Simulation summary

PaTcPO [P4/nmm] by r2SCAN => net spin moment 0.20 μB/atom
Be2F8NaTl3 [P-3m1, #164] by r2SCAN => effective mass of conduction electrons within the a–b plane 0.52 m₀, electron mass parallel to the c-axis 0.51 m₀